Simulation summary

ordered CdSe0.2Te0.8 (Imm2) by PBEsol+D3 -> m_e* 0.05 m_0
KNa2P (Fm-3m) by LDA -> m_e* 0.10 m_0